Computed values

[r2SCAN meta-GGA] As₃Ba₂Cu₆ in P-62m: mean atomic volume = 21.3 Å3/atom